First-principles data

At the PBEsol level, TiBiRu<sub>2</sub>O<sub>6</sub> [No. 146] shows a volume of 11.5 Å³ per atom.
At the PET-OMAD-S (machine-learned potential) level, Pd<sub>2</sub>InSb [No. 31] shows a volume of 18.9 Å³ per atom.
At the PBEsol level, Sr<sub>2</sub>HfTiO<sub>6</sub> [No. 38] (uniaxially strained by +1.2% along [100]) shows a volume of 13.0 Å³ per atom.
According to r2SCAN, SnSi<sub>3</sub>O<sub>8</sub> [No. 42] has a volume of 19.9 Å³ per atom.
According to PET-MAD-S 1.6 (machine-learned potential), Ni<sub>2</sub>GaAl [No. 123] (biaxially strained by +2% in the (110) plane) has a volume of 11.9 Å³ per atom.
At the PET-MAD-S 1.6 (machine-learned potential) level, Zn<sub>4</sub>SeTe<sub>3</sub> [No. 121] shows a volume of 27.0 Å³ per atom.
At the PBEsol level, MnFe<sub>4</sub> [No. 69] shows a volume of 10.8 Å³ per atom.
According to r2SCAN, B<sub>6</sub>NP<sub>3</sub>Sb<sub>2</sub> [No. 156] has a volume of 12.9 Å³ per atom.